First-principles data

[HSE] ZrFeBr₆ (space group No. 12): calculated gap between filled and empty levels = 3.401 eV, largest spin moment on one atom = 3.638 μB
[DSH] ordered Mg₀.₅Cd₀.₅I₂ (space group No. 166), Cu_Cd center, substituted fraction x = 1/4: calculated gap between filled and empty levels = 3.982 eV, net spin moment of the cell = 1 μB, largest spin moment on one atom = 0.792 μB
[HISS] In4N3P (space group Pm): calculated gap between filled and empty levels = 0.145 eV
[r2SCAN+D3(BJ)-ATM] CdMgSSe (space group No. 156), As_S center (site 3 of 3), substituted fraction x = 1/9: calculated gap between filled and empty levels = 0.455 eV